We ran r2SCAN with spin-orbit coupling on stannite copper zinc germanium sulfide (I-42m, tetragonal) and found that its share of Rashba's pattern in the conduction edge's spins in r2SCAN is 0.00 %, its share of the conduction edge's spins on one axis in r2SCAN is 50 %, its overall share of the conduction edge's spins on one axis in r2SCAN is 50 % and its valley splitting of the valence edge in r2SCAN is 0.000 meV.
When 1T-ZrSe2 (P-3m1) is calculated with r2SCAN with spin-orbit coupling, the share of Rashba's pattern in the conduction edge's spins in r2SCAN is 0.00 % and the valley splitting of the valence edge in r2SCAN is 0.000 meV.
We ran r2SCAN with spin-orbit coupling on Bi<sub>2</sub>Ge<sub>3</sub>O<sub>9</sub> (P6<sub>3</sub>/m, hexagonal) and found that its share of Rashba's pattern in the conduction edge's spins in r2SCAN is 0.00 % and its valley splitting of the valence edge in r2SCAN is 0.000 meV.
We ran r2SCAN with spin-orbit coupling on In2TeS2 (I41md) and found that its share of Rashba's pattern in the conduction edge's spins in r2SCAN is 100 %, its share of the conduction edge's spins on one axis in r2SCAN is 50 %, its overall share of the conduction edge's spins on one axis in r2SCAN is 50 % and its valley splitting of the valence edge in r2SCAN is 0.000 meV.
When CsCdNO<sub>3</sub>Br<sub>2</sub> (P6<sub>3</sub>/mmc, hexagonal) is calculated with r2SCAN with spin-orbit coupling, the share of Rashba's pattern in the conduction edge's spins in r2SCAN is 0.00 % and the valley splitting of the valence edge in r2SCAN is 0.000 meV.
When Bi<sub>2</sub>Si<sub>3</sub>O<sub>9</sub> (P6<sub>3</sub>/m, hexagonal) is calculated with r2SCAN with spin-orbit coupling, the share of Rashba's pattern in the conduction edge's spins in r2SCAN is 0.00 % and the valley splitting of the valence edge in r2SCAN is 0.000 meV.
We ran r2SCAN with spin-orbit coupling on In6WO12 (R-3) and found that its share of Rashba's pattern in the conduction edge's spins in r2SCAN is 0.00 % and its valley splitting of the valence edge in r2SCAN is 0.000 meV.
When Sc<sub>15</sub>Bi<sub>16</sub>YO<sub>48</sub> (R3, rhombohedral) is calculated with r2SCAN with spin-orbit coupling, the share of Rashba's pattern in the conduction edge's spins in r2SCAN is 48 %, the share of the conduction edge's spins on one axis in r2SCAN is 35 %, the overall share of the conduction edge's spins on one axis in r2SCAN is 35 % and the valley splitting of the valence edge in r2SCAN is 0.000 meV.
We ran r2SCAN with spin-orbit coupling on ZnKSb (P6<sub>3</sub>/mmc, hexagonal) and found that its share of Rashba's pattern in the conduction edge's spins in r2SCAN is 0.00 % and its valley splitting of the valence edge in r2SCAN is 0.000 meV.